Formula & Space group & System & Method & Remark & Result \\
\hline
Ir$_2$RhNiAl$_4$ & No. 99 & $\mathrm{Ni_{Ir}}$[0] (8-fold site), 32 atoms per supercell & DFT (PBEsol) & - & density of electronic states g(E) within roughly 0.4 eV on either side of the Fermi level 0.352 states/eV per atom \\
MgHgZn$_4$Te$_6$ & No. 156 & - & DFT (r2SCAN) & - & heat of formation -0.56 eV per atom \\
Sn$_6$S$_2$SeTe$_3$(010) surface & No. 12 & 12.9-Å-thick slab & DFT-LDA & - & conduction band minimum below the vacuum level 4.10 eV \\
Pb$_4$CdS$_5$(001) surface & No. 87 & 11.7-Å-thick slab & hybrid DFT (HSE06) & - & calculated band-gap energy 2.16 eV \\
RhPt$_5$Pd$_4$(110) surface & No. 123 & 7.8-Å-thick slab & N12 & - & density of electronic states g(E) within roughly 0.2 eV on either side of the Fermi level 1.840 states/eV per atom \\
RhCo$_4$ & No. 139 & - & DFT (r2SCAN) & - & heat of formation 0.00 eV per atom \\
SrP$_2$ & No. 14 & - & hybrid DFT (HSE06) & doubtful: it includes the strain energy of another functional's geometry & heat of formation -0.87 eV per atom \\
potassium astatide (KAt) & No. 225 & $\mathrm{H_{i}}$[0], 32 atoms per supercell & DFT-LDA & doubtful: differences from other cells or methods may come from unequal k-meshes, smearings or other settings & maximum spin magnetic moment on a single atom 0.270 μ_B \\
YZrZn2 & - & (110) film, about 7 Å thick (on the ordered crystal's own axes), with La for the outermost Y & hybrid DFT (HSE06) & - & calculated band-gap energy 0.00 eV \\
Cd3Hg3Zn2Se8 & Cmm2 & - & DFT (r2SCAN) & - & length of lattice vector a 8.535 Å; lattice parameter b 8.538 Å; cell length c 12.04 Å \\
Fe$_{12}$PtPd$_3$ & No. 229 & $\mathrm{V_{Fe}}$[0], 32-atom simulation cell, with respect to the elemental phases & DFT (r2SCAN) & - & defect formation enthalpy ΔH$_f$ 1.28 eV \\
TiNbWAl5 & P4/mmm & Ta substituting for W, 1 in 4 & DFT (r2SCAN) & - & ΔE$_{sub}$ -1.02 eV \\
Cs$_3$KAu$_2$P$_2$ & No. 6 & $\mathrm{V_{P}}$[0] (site 1 of 2), 32 atoms per supercell & r2SCAN0 & - & calculated widest DOS gap near the Fermi level E$_F$ 1.055 eV; maximum spin magnetic moment on a single atom 0.037 μ_B \\
CsCaCO$_3$F & No. 189 & $\mathrm{Ge_{C}}$ (site 2 of 2), substitution level 1/6 & hybrid DFT (HSE06) & - & calculated widest DOS gap near the Fermi level E$_F$ 5.340 eV; calculated HOMO-LUMO energy gap ΔE$_{HL}$ 5.340 eV \\
CoAs$_2$O$_6$ & No. 162 & - & DFT (r2SCAN) & not the ground state & atomic volume 9.9 Å3/atom \\
MgCdSi$_2$P$_4$ & No. 82 & $\mathrm{Hg_{Cd}}$, substitution level 1/4 & GW (G₀W₀@r2SCAN) & - & calculated widest DOS gap near the Fermi level E$_F$ 2.142 eV; calculated HOMO-LUMO energy gap ΔE$_{HL}$ 2.142 eV \\
Mn2AgAl3 & P4/mmm & - & r2SCAN+rVV10 & - & density of electronic states g(E) within roughly 0.4 eV on either side of the Fermi level 0.409 states/eV per atom; spin polarisation near the Fermi level -11.10 %; maximum spin magnetic moment on a single atom 2.855 μ_B \\
TiMn$_2$S$_6$ & No. 12 & - & hybrid DFT (HSE06) & - & total magnetic moment per atom 0.67 μ_B/atom \\
kotoite-type Co$_3$B$_2$O$_6$ & - & - & r2SCAN+rVV10 & not the ground state & maximum spin magnetic moment on a single atom 2.665 μ_B \\
CuAgSb2S4 & Pmn21 & - & DFT-LDA & - & conduction-band effective mass 0.34 mₑ \\
Ge$_7$C & No. 160 & $\mathrm{V_{C}}$[0], 32-atom supercell at -1.6% equibiaxial strain parallel to (111), Ge-rich growth conditions & PET-OMat-S (machine-learned potential) & - & defect formation enthalpy ΔH$_f$ 2.05 eV \\
Ba2IrCuS6 & I4/m & - & DFT (PBEsol) & - & atomic volume 21.9 Å3/atom \\
PtPd$_2$Ag$_3$ & No. 164 & $\mathrm{Pt_{Ag}}$[0], 36-atom simulation cell, with respect to the elemental phases & DFT (PBEsol) & - & defect formation enthalpy ΔH$_f$ 0.14 eV \\
W$_2$Mo$_3$Se$_{10}$ & - & $\mathrm{P_{Se}}$ (site 2 of 5) in a sheet, substitution level 1/20 & hybrid DFT (HSE06) & - & calculated widest DOS gap near the Fermi level E$_F$ 1.127 eV; calculated HOMO-LUMO energy gap ΔE$_{HL}$ 0.474 eV; M$_{tot}$ per cell 1 μ_B \\
Ba2Al7Ge & P-4m2 & Si substituting for Al (site 3 of 5), 1 in 28 & DFT (r2SCAN) & - & density of electronic states g(E) within roughly 0.4 eV on either side of the Fermi level 0.252 states/eV per atom \\
Zr$_2$TiFe$_2$Cu & No. 139 & - & DFT (r2SCAN) & - & density of electronic states g(E) within roughly 0.4 eV on either side of the Fermi level 0.707 states/eV per atom; mixing enthalpy with respect to P4/mmm Zr$_3$Fe$_2$Cu and P4/mmm Ti$_3$Fe$_2$Cu 39.73 meV per atom \\
WPt$_5$ & No. 155 & $\mathrm{V_{W}}$[0], W-rich case, periodic cell with 24 atoms & PET-OMat-S (machine-learned potential) & - & defect formation enthalpy ΔH$_f$ 1.78 eV \\
Pt6Ni5Al & C2/m & Ir substituting for Pt (next to 1 Al, 7 Ni and 4 Pt), 16.7% Ir & DFT (PBEsol) & - & density of electronic states g(E) within roughly 0.4 eV on either side of the Fermi level 1.400 states/eV per atom; spin polarisation near the Fermi level -10.65 %; M$_{tot}$ per cell 1.784 μ_B; maximum spin magnetic moment on a single atom 0.431 μ_B \\
Ti$_2$TaSiGe$_5$ & No. 5 & - & hybrid DFT (HSE06) & - & calculated band-gap energy 0.00 eV \\
RbAu$_2$PSe$_4$(010) surface & No. 23 & 12.0-Å-thick slab & hybrid DFT (HSE06) & - & ionization potential 5.86 eV \\
α-vanadium pentoxide(100) surface & - & 7.1-Å-thick slab & r2SCAN+D3(BJ)-ATM & - & ionization potential 7.93 eV \\
Sc$_3$P$_2$ & No. 62 & - & hybrid DFT (HSE06) & - & density of electronic states g(E) within roughly 0.4 eV on either side of the Fermi level 0.464 states/eV per atom \\